Calculated properties

formula, symmetry, case, theory, remark, ionization potential (IP) [eV]
monoclinic SSb2Te2, No. 6, "sheet, 1-layer slab", r²SCAN+rVV10, doubtful, 5.48